With r2SCAN, against HSE06's band edges, we obtain for Fᵢ in AlAsO₄ (space group P2/c, #13) a donor transition level below the conduction band minimum of 1.77 eV, an E_A − E_V of 2.90 eV and a deepest defect level measured from the nearest band edge of 1.77 eV. Calculations on interstitial H in GaAl5Sb4As2 (space group P-4m2) with r2SCAN+rVV10, against HSE06's band edges yield a donor transition level below the conduction band minimum of 1.09 eV, an E_A − E_V of 0.38 eV, a deepest defect level measured from the nearest band edge of 0.38 eV and a formation energy of interstitial H⁺ with the Fermi level at the valence band maximum of 1.47 eV. Calculations on Hᵢ in Ta₃SeI₄Br₃ (space group P6₃mc, #186) with r2SCAN+rVV10, against HSE06's band edges yield a donor transition level below the conduction band minimum of 1.10 eV, an E_A − E_V of 1.28 eV and a deepest defect level measured from the nearest band edge of 0.46 eV. Calculations on interstitial Ne in GaAlO3 (space group Pna21) with r2SCAN, against HSE06's band edges yield a donor transition level below the conduction band minimum of 3.53 eV and a deepest defect level measured from the nearest band edge of 1.94 eV. Calculations on Niᵢ in orthorhombic perovskite ScAlO₃ with r2SCAN, against HSE06's band edges yield a donor transition level below the conduction band minimum of 2.43 eV and a deepest defect level measured from the nearest band edge of 2.59 eV. With r2SCAN, against HSE06's band edges, we obtain for Cuᵢ in Ba₄Ga₂O₇ (space group P2₁/c, #14) a donor transition level below the conduction band minimum of 1.13 eV, a deepest defect level measured from the nearest band edge of 1.22 eV and an E_A − E_V of 3.91 eV. Calculations on Hᵢ in CsPt₂Se₃ (space group R3̄m, #166) with r2SCAN+rVV10, against HSE06's band edges yield a donor transition level below the conduction band minimum of 0.68 eV, an E_A − E_V of 1.49 eV and a deepest defect level measured from the nearest band edge of 0.68 eV. With r2SCAN, against HSE06's band edges, we obtain for Ni_{Cu} in Rb₃CuSi₄ (space group Pmmn, #59) a donor transition level below the conduction band minimum of 1.30 eV, a depth of the impurity acceptor level above the top of the valence band of 0.96 eV and a deepest defect level measured from the nearest band edge of 0.66 eV.